Calculated properties

Formula; System; Method; Remark; Energy relative to bulk h-phase (P-3m1) and molecular H2O at 0 K [meV per cation]
a free-standing (10-11) film of 6 cation layers cut from hexagonal (P-3m1) La2O3; indexed on a 3.9 × 3.9 × 6.1 Å cell, 2×1 cell, with 5 H2O taken up on each face per 55 Å² cell; one-shot HSE06 on r²SCAN+rVV10 orbitals and geometries; not checked against measurements; -236.3